First-principles data

| Crystal | Symmetry | Theory | Density ρ [g/cm3] | E<sub>compound</sub> − E<sub>competing</sub> phases [meV atom⁻¹] |
|---|---|---|---|---|
| HfBe<sub>2</sub>C<sub>2</sub> | P-3m1 | HSE | 8.01 | 57 |